{"compound": "tetragonal LuSb2O4Cl", "space_group": "P4/mmm", "method": "PBEsol", "incompressibility [GPa]": 89}